{"formula": "(101)-oriented α-cristobalite SiO2 with a single-silanol surface concentration of 4.9 × 10¹⁴ cm⁻²", "case": "surface O atom (bonded to Si, and to Sb of the adsorbate; 0.1 Å below the adsorbate-free surface's top heavy atom) beside reacted Sb(NMe2)3 (turned into C6H19N3Sb (with H from the slab, on O)), coverage = 0.61/nm2", "xc": "HSE06 ΔSCF on r2SCAN+rVV10 geometries", "remark": "its lab check passed, but had no case like this; other products may be lower; less sure, as electrons probably drifted into a level that the hole pulls down", "core-level O 1s binding energy (from the vacuum level of the adsorbate-free surface, calibrated to one measured line) [eV]": 535.57, "core-level O 1s binding-energy shift (relative to the substrate's own line) [eV]": -2.38}
{"formula": "clean (-111)-oriented monoclinic HfO2 surface", "case": "surface O atom (bonded to 3 Hf, and to Zr of the adsorbate; 0.4 Å below the adsorbate-free surface's top heavy atom) beside intact adsorbed ZrCl4, coverage = 0.76/nm2", "xc": "r2SCAN ΔSCF on r2SCAN+rVV10 geometries", "remark": "its lab check passed, but had no case like this; partly dissociated, with a bond stretched by over 18%", "core-level O 1s binding energy (from the vacuum level of the adsorbate-free surface, calibrated to one measured line) [eV]": 535.66, "core-level O 1s binding-energy shift (relative to the substrate's own line) [eV]": 0.18, "initial-state part of the O 1s shift (relative to the substrate's own line) [eV]": 0.17, "final-state (screening) part of the O 1s shift (relative to the substrate's own line) [eV]": 0.01}
{"formula": "bare amorphous Al2O3", "case": "surface O atom (bonded to 3 Al; 0.7 Å below the surface's top heavy atom)", "xc": "r2SCAN ΔSCF on r2SCAN+rVV10 geometries", "remark": "one small patch, and a learned potential made the glass", "core-level O 1s binding energy (from the vacuum level, calibrated to one measured line) [eV]": 536.45, "core-level O 1s binding-energy shift (relative to the substrate's own line) [eV]": -0.42, "initial-state part of the O 1s shift (relative to the substrate's own line) [eV]": -0.65, "final-state (screening) part of the O 1s shift (relative to the substrate's own line) [eV]": 0.23}